{"formula": "amorphous SiOCN with 11% H (modelled as Si40O40N18C10H14)", "case": "one CO2 molecule", "xc": "r2SCAN+rVV10", "remark": "not checked against measurements; the glass is a bond-switching model; for the intact gas, which may also react with the glass", "solution energy at the lowest site (from the free gas, negative if bound, median over 5 cells) [eV]": -0.54, "solution energy at the lowest site with zero-point energy (from the free gas, negative if bound, median over 5 cells) [eV]": -0.51}
{"formula": "borophosphosilicate glass with three B and two P to 14 Si (modelled as Si28B6P4O75)", "case": "one He atom", "xc": "r2SCAN on r2SCAN+rVV10 geometries", "remark": "not checked against measurements; the glass is a bond-switching model", "solution energy at the lowest site (from the free gas, negative if bound, median over 5 cells) [eV]": 0.00}
{"formula": "Ta₂O₅ with an amorphous structure", "case": "one He atom", "xc": "r2SCAN+rVV10", "remark": "not checked against measurements; a learned potential made the glass", "solution energy at the lowest site (from the free gas, negative if bound, median over 5 cells) [eV]": -0.02, "solution energy at the lowest site with zero-point energy (from the free gas, negative if bound, median over 5 cells) [eV]": 0.01}
{"formula": "amorphous sp²-bonded BN", "case": "one Cl2 molecule", "xc": "PBE0-D3(BJ) on r2SCAN+rVV10 geometries", "remark": "not checked against measurements; the glass is a bond-switching model; for the intact gas, which may also react with the glass", "solution energy at the lowest site (from the free gas, negative if bound, median over 5 cells) [eV]": -0.46}
{"formula": "hydrogenated amorphous silicon carbonitride (SiCN:H) with 39% H (modelled as Si36N22C28H54)", "case": "one CH4 molecule", "xc": "r2SCAN on r2SCAN+rVV10 geometries", "remark": "not checked against measurements; the glass is a bond-switching model", "solution energy at the lowest site (from the free gas, negative if bound, median over 5 cells) [eV]": -0.05}
{"formula": "amorphous SiO2 with one OH group to six Si (modelled as Si36O75H6)", "case": "one triplet O2 molecule", "xc": "r2SCAN on r2SCAN+rVV10 geometries", "remark": "not checked against measurements; the glass is a bond-switching model; the search can miss sites where the gas takes an electron or reacts", "solution energy at the lowest site (from the free gas, negative if bound, median over 5 cells) [eV]": -0.09}
{"formula": "hydrogenated amorphous silicon carbonitride (a-SiCN:H, 21 at.% H, Si₄₆N₃₂C₂₆H₂₈ cell)", "case": "one NO molecule", "xc": "r2SCAN+rVV10", "remark": "not checked against measurements; the glass is a bond-switching model; the search can miss sites where the gas takes an electron or reacts; for the intact gas, which may also react with the glass; in some cells the gas is partly an ion, which semilocal DFT favours, or another electronic state may be lower", "solution energy at the lowest site (from the free gas, negative if bound, median over 5 cells) [eV]": -0.39, "solution energy at the lowest site with zero-point energy (from the free gas, negative if bound, median over 5 cells) [eV]": -0.36}
{"formula": "amorphous SiO2 of low density", "case": "one Kr atom", "xc": "r2SCAN+rVV10", "remark": "not checked against measurements; the glass is a bond-switching model", "solution energy at the lowest site (from the free gas, negative if bound, median over 5 cells) [eV]": -0.28, "solution energy at the lowest site with zero-point energy (from the free gas, negative if bound, median over 5 cells) [eV]": -0.27}
{"formula": "GeS₂ with an amorphous structure", "case": "one Ar atom", "xc": "r2SCAN on r2SCAN+rVV10 geometries", "remark": "not checked against measurements; a learned potential made the glass", "solution energy at the lowest site (from the free gas, negative if bound, median over 5 cells) [eV]": 0.00}
{"formula": "amorphous SiOₓ with x = 1.75 (modelled as Si40O70)", "case": "one H2 molecule", "xc": "r2SCAN on r2SCAN+rVV10 geometries", "remark": "not checked against measurements; the glass is a bond-switching model", "solution energy at the lowest site (from the free gas, negative if bound, median over 5 cells) [eV]": -0.05}
{"formula": "amorphous organosilicate dielectric (SiCOH) averaging 0.33 methyl groups per silicon atom (simulated as Si₃₀C₁₀O₅₅H₃₀)", "case": "one NH3 molecule", "xc": "rev-vdW-DF2 on r2SCAN+rVV10 geometries", "remark": "not checked against measurements; the glass is a bond-switching model", "solution energy at the lowest site (from the free gas, negative if bound, median over 5 cells) [eV]": -0.41}
{"formula": "amorphous SiBCN with 8 at.% H (Si₂₈B₂₄N₅₄C₈H₁₀ model)", "case": "one N2 molecule", "xc": "rev-vdW-DF2 on r2SCAN+rVV10 geometries", "remark": "not checked against measurements; the glass is a bond-switching model; for the intact gas, which may also react with the glass; in some cells counted from a lower form of the glass", "solution energy at the lowest site (from the free gas, negative if bound, median over 5 cells) [eV]": -0.30}
{"formula": "amorphous ZrO2", "case": "one He atom", "xc": "rev-vdW-DF2 on r2SCAN+rVV10 geometries", "remark": "not checked against measurements; a learned potential made the glass", "solution energy at the lowest site (from the free gas, negative if bound, median over 5 cells) [eV]": 0.23}
{"formula": "Si₄O₅N₂ with an amorphous structure", "case": "one HF molecule", "xc": "r2SCAN on r2SCAN+rVV10 geometries", "remark": "not checked against measurements; a learned potential made the glass; for the intact gas, which may also react with the glass", "solution energy at the lowest site (from the free gas, negative if bound, median over 5 cells) [eV]": -0.43}
{"formula": "methylated silica glass (SiCOH) with equal numbers of methyl groups and Si atoms (simulation cell Si₂₂C₂₂O₃₃H₆₆)", "case": "one He atom", "xc": "r2SCAN on r2SCAN+rVV10 geometries", "remark": "not checked against measurements; the glass is a bond-switching model", "solution energy at the lowest site (from the free gas, negative if bound, median over 5 cells) [eV]": 0.01}
{"formula": "HfSiO₄ with an amorphous structure", "case": "one He atom", "xc": "r2SCAN on r2SCAN+rVV10 geometries", "remark": "not checked against measurements; a learned potential made the glass", "solution energy at the lowest site (from the free gas, negative if bound, median over 5 cells) [eV]": -0.01}
{"formula": "Al₂SiO₅ with an amorphous structure", "case": "one N2 molecule", "xc": "PBE0-D3(BJ) on r2SCAN+rVV10 geometries", "remark": "not checked against measurements; a learned potential made the glass; in some cells counted from a lower form of the glass", "solution energy at the lowest site (from the free gas, negative if bound, median over 5 cells) [eV]": 0.19}
{"formula": "H₁₂Si₁₀₈ model of a-Si:H with 10% H", "case": "one NO molecule", "xc": "PBE0-D3(BJ) on r2SCAN+rVV10 geometries", "remark": "not checked against measurements; a learned potential made the glass; the search can miss sites where the gas takes an electron or reacts; for the intact gas, which may also react with the glass; in some cells the gas is partly an ion, which semilocal DFT favours", "solution energy at the lowest site (from the free gas, negative if bound, median over 5 cells) [eV]": -0.13}
{"formula": "OSG (SiCOH) with two methyl groups per three Si atoms (modeled as Si₂₇C₁₈O₄₅H₅₄)", "case": "one H2O molecule", "xc": "PBE0-D3(BJ) on r2SCAN+rVV10 geometries", "remark": "not checked against measurements; the glass is a bond-switching model", "solution energy at the lowest site (from the free gas, negative if bound, median over 5 cells) [eV]": -0.44}
{"formula": "Si₂N₂O with an amorphous structure", "case": "one N2 molecule", "xc": "PBE0-D3(BJ) on r2SCAN+rVV10 geometries", "remark": "not checked against measurements; a learned potential made the glass; for the intact gas, which may also react with the glass", "solution energy at the lowest site (from the free gas, negative if bound, median over 5 cells) [eV]": 0.23}
{"formula": "hydrogenated amorphous carbon with 36 atomic percent hydrogen (simulated as C₉₆H₅₄)", "case": "one H2O molecule", "xc": "PBE0-D3(BJ) on r2SCAN+rVV10 geometries", "remark": "not checked against measurements; the glass is a bond-switching model; for the intact gas, which may also react with the glass", "solution energy at the lowest site (from the free gas, negative if bound, median over 5 cells) [eV]": -0.47}
{"formula": "phosphorus-doped oxide (PSG) with 1 P per 8 Si (Si₃₂P₄O₇₄ cell)", "case": "one N2 molecule", "xc": "r2SCAN+rVV10", "remark": "not checked against measurements; the glass is a bond-switching model", "solution energy at the lowest site (from the free gas, negative if bound, median over 5 cells) [eV]": -0.27, "solution energy at the lowest site with zero-point energy (from the free gas, negative if bound, median over 5 cells) [eV]": -0.25}
{"formula": "organosilicate glass (SiCOH) with CH2 as a quarter of its bridges (modelled as Si32C16O48H32)", "case": "one N2 molecule", "xc": "PBE0-D3(BJ) on r2SCAN+rVV10 geometries", "remark": "not checked against measurements; the glass is a bond-switching model", "solution energy at the lowest site (from the free gas, negative if bound, median over 5 cells) [eV]": -0.28}
{"formula": "amorphous hydrogenated silicon carbide (a-SiC:H) containing 42 at.% hydrogen (Si₄₀C₄₄H₆₀ model)", "case": "one HCl molecule", "xc": "r2SCAN+rVV10", "remark": "not checked against measurements; the glass is a bond-switching model; for the intact gas, which may also react with the glass", "solution energy at the lowest site (from the free gas, negative if bound, median over 5 cells) [eV]": -0.20, "solution energy at the lowest site with zero-point energy (from the free gas, negative if bound, median over 5 cells) [eV]": -0.16}
{"formula": "fluorine-doped silicate glass (SiOF) with 7 at% F (Si₃₆F₈O₆₈ supercell)", "case": "one N2 molecule", "xc": "r2SCAN+rVV10", "remark": "not checked against measurements; the glass is a bond-switching model", "solution energy at the lowest site (from the free gas, negative if bound, median over 5 cells) [eV]": -0.28, "solution energy at the lowest site with zero-point energy (from the free gas, negative if bound, median over 5 cells) [eV]": -0.25}
{"formula": "HfO₂ with an amorphous structure", "case": "one Ne atom", "xc": "r2SCAN+rVV10", "remark": "not checked against measurements; a learned potential made the glass; in some cells a structure isn't fully relaxed", "solution energy at the lowest site (from the free gas, negative if bound, median over 5 cells) [eV]": 0.35, "solution energy at the lowest site with zero-point energy (from the free gas, negative if bound, median over 5 cells) [eV]": 0.39}